Simulation summary

We ran PBEsol on AuCa₂P (space group Cm) (remark: doubtful: it relaxed to a cell whose proportions differ from the given one's by over 8%) and found that its volume is 26 Å³ per atom.

When Ag_In in D022 InPd₃ (1-in-8 replacement) is calculated with r2SCAN, the substitution energy E_sub is 1.8 eV.

We ran HSE06 on In_Pb in calcium hexafluoroplumbate(IV) (space group Fm3̄m) (1-in-4 replacement) (remark: doubtful: it includes the strain energy of another functional's geometry) and found that its substitution energy E_sub is 1.8 eV.

We ran N12 on Sn₂CuAuPd(112̄0) surface (space group P3m1) (4.4 Å thick film) and found that its E_vac − EF is 3.8 eV.

We ran r2SCAN on neutral Oᵢ in Ag₃BrI₂ (space group Cm) (30-atom simulation cell) and found that its largest displacement magnitude among host-lattice atoms is 2.110 Å.

We ran r2SCAN on W_Si in fluorite-type cobalt disilicide (space group Fm3̄m) (1-in-16 replacement) and found that its unit-cell parameter a is 5.353 Å, its average distance from the dopant site to its 4 nearest neighbors is 2.315 Å and its relative change in volume per atom is 2.144 %.

We ran r2SCAN on AlGa₃SeTe₅(010) surface (space group Cm) (6.2 Å thick film) and found that its surface energy γ is 0.4 J/m².

We ran PBEsol on Pt_Ag (next to 12 Ag) in AlAg₂ (space group P4/nmm) (1-in-16 replacement) (remark: doubtful) and found that its density of states within about 0.4 eV of the Fermi energy is 0.360 states/eV per atom.

We ran MS0 on MoW₂Nb(010) surface (space group Immm) (4.5 Å thick film) (remark: doubtful: it includes the strain energy of another functional's geometry) and found that its surface energy γ is 3.1 J/m².

When IrMgP (space group Pnma) is calculated with HSE06, the density of states within about 0.4 eV of the Fermi energy is 0.206 states/eV per atom.

When BiSbP₂S₂ (space group P1) is calculated with N12-SX, the calculated energy gap is 1.5 eV.

When SnAl₈Sr₉Si₁₈ (space group C2/m) (dopants on mutually distant sites) is calculated with SOGGA11, the density of states within about 0.4 eV of the Fermi energy is 0.220 states/eV per atom.